DFT results

We ran r²SCAN on HSE06 geometries on B on Al's site next to Y on Al's site in wurtzite AlN (P63mc) (charge +1, spin 1/2, about Cs symmetry, nucleus: N with 4 Al at 1.86 to 1.89 Å, 2.92 Å from the atom with the most spin, mean of 2 alike) and found that its quadrupole coupling eQVzz/h of ¹⁴N is -0.23 MHz and its net spin on the atom (in its Voronoi cell) is 0.051 electrons.